1. Fe2PtO6 in Pnnm: r2SCAN+U bulk modulus K 120 GPa
2. Pd7Zn in I4/mmm, no. 139: r2SCAN bulk modulus K 179 GPa
3. TiTaMnRu in F-43m, no. 216: r2SCAN bulk modulus K 241 GPa
4. Rb2Na4Co2O5 in P42/mnm: r2SCAN+U bulk modulus K 47 GPa
5. LaYNi10 in Pmmm, no. 47: r2SCAN bulk modulus K 155 GPa
6. PrPt3B in P4mm: r2SCAN bulk modulus K 183 GPa
7. vanadium monoboride in I4_1/amd, no. 141: r2SCAN bulk modulus K 289 GPa
8. NiGa2O4 in R3m: r2SCAN+U bulk modulus K 200 GPa
9. Zr10AlSnSb4 in I422, no. 97: r2SCAN bulk modulus K 117 GPa
10. MgIn2F4 in C2/c, no. 15: r2SCAN bulk modulus K 23 GPa
11. Lu3Cu4Si4 in Immm, no. 71: r2SCAN bulk modulus K 122 GPa
12. YAg2Al2 in I4/mmm, no. 139: r2SCAN bulk modulus K 88 GPa